First-principles data

We ran MVS on MgCa4 (P-421c) and found that its density of states within about 0.2 eV of the Fermi level is 0.886 states/eV per atom.

When a (11-20)-oriented VGe2 surface (P6222) (t_film = 8.7 Å) is calculated with DFT (PBEsol) (remark: doubtful), the density of states within about 0.2 eV of the Fermi level is 0.501 states/eV per atom.

We ran DFT (PBEsol) on Mg3Y3IrPt2 (P-62m) and found that its density of states within about 0.2 eV of the Fermi level is 0.638 states/eV per atom, its shear modulus (Hill average) is 31.76 GPa, its Young's modulus (Hill average) is 85.65 GPa, its elastic constant C11 is 131.6 GPa, its elastic constant C12 is 72.12 GPa and its elastic constant C13 is 79.01 GPa.

We ran r²SCAN+rVV10 on the (100) surface of Ir3Rh (I4/mmm) (5.7 Å film) (remark: doubtful) and found that its density of states within about 0.2 eV of the Fermi level is 1.271 states/eV per atom.

When a (100)-oriented Mo9Ta2 surface (P-1) (t_film = 15.5 Å) is calculated with HISS+SOC, the density of states within about 0.2 eV of the Fermi level is 0.513 states/eV per atom.

When the (110) surface of Sr4AuGa (P4/mmm) (10.9 Å film) is calculated with WC, the density of states within about 0.2 eV of the Fermi level is 0.841 states/eV per atom.

We ran r²SCAN+rVV10 on a (110)-oriented Ga5CuCo4 surface (P4/mmm) (t_film = 4.0 Å) and found that its density of states within about 0.2 eV of the Fermi level is 0.378 states/eV per atom and its largest spin moment on one atom is 1.720 μB.

When the (110) surface of CaYAgAl (F-43m) (12.8 Å film) is calculated with EV93, the density of states within about 0.2 eV of the Fermi level is 0.717 states/eV per atom.

We ran r2SCAN meta-GGA on a (101)-oriented Ru5Hf4Y surface (P4/mmm) (t_film = 12.7 Å) and found that its density of states within about 0.2 eV of the Fermi level is 0.336 states/eV per atom.

When Pd2BaGe (P63/mmc) is calculated with HSE06 hybrid DFT, the density of states within about 0.2 eV of the Fermi level is 0.541 states/eV per atom.

We ran DFT (PBEsol) on a (110)-oriented Pd2Sc3 surface (P4/mmm) (t_film = 4.6 Å) and found that its density of states within about 0.2 eV of the Fermi level is 1.156 states/eV per atom.

We ran TASK on a (110)-oriented Ag5Au4 surface (I4/mmm) (t_film = 12.2 Å) and found that its density of states within about 0.2 eV of the Fermi level is 0.256 states/eV per atom.

We ran r2SCAN meta-GGA on a (11-20)-oriented BiMg2N surface (R-3m) (t_film = 9.9 Å) and found that its density of states within about 0.2 eV of the Fermi level is 0.340 states/eV per atom.

When a (10-10) surface slab of Sn3Ni2RhLa3 (film thickness ~13 Å, plane indexed on the ordered lattice) is calculated with PBEsol+SOC, the density of states within about 0.2 eV of the Fermi level is 0.578 states/eV per atom.

We ran r2SCAN meta-GGA on a (010)-oriented Co5Ir surface (Cm) (t_film = 7.6 Å) and found that its density of states within about 0.2 eV of the Fermi level is 0.778 states/eV per atom, its spin polarisation near the Fermi level is -59.49 % and its largest spin moment on one atom is 2.120 μB.

When a (11-20)-oriented Sn6MgBa2 surface (P-3m1) (t_film = 6.9 Å) is calculated with vdW-DF, the density of states within about 0.2 eV of the Fermi level is 0.551 states/eV per atom.

We ran HSE03 on a (10-10)-oriented Sn2Ga3NiY3 surface (P-62m) (t_film = 6.2 Å) and found that its density of states within about 0.2 eV of the Fermi level is 0.460 states/eV per atom.

We ran DFT-LDA on a (10-11)-oriented Sn4AgRh2 surface (R-3m) (t_film = 10.9 Å) and found that its density of states within about 0.2 eV of the Fermi level is 0.643 states/eV per atom.

When a (100)-oriented AlAuCa surface (P4/nmm) (t_film = 6.4 Å) is calculated with r2SCAN meta-GGA, the density of states within about 0.2 eV of the Fermi level is 0.642 states/eV per atom.

We ran HSE06 hybrid DFT on a (11-20)-oriented Pt3SrBa3 surface (R-3) (t_film = 9.3 Å) and found that its density of states within about 0.2 eV of the Fermi level is 0.426 states/eV per atom.

When the (001) surface of ScGe (Pnma) (8.1 Å film) is calculated with HSE06 hybrid DFT, the density of states within about 0.2 eV of the Fermi level is 0.627 states/eV per atom.

When a (100)-oriented Al2Ag2La surface (P4/nmm) (t_film = 8.8 Å) is calculated with DFT (PBEsol), the density of states within about 0.2 eV of the Fermi level is 0.608 states/eV per atom.

We ran HISS on a (010)-oriented AlZn2PdPt2Ti3 surface (Amm2) (t_film = 12.8 Å) and found that its density of states within about 0.2 eV of the Fermi level is 0.421 states/eV per atom.

When a (110)-oriented In2Y3La surface (Pmc21) (t_film = 14.0 Å) is calculated with r2SCAN meta-GGA, the density of states within about 0.2 eV of the Fermi level is 0.901 states/eV per atom.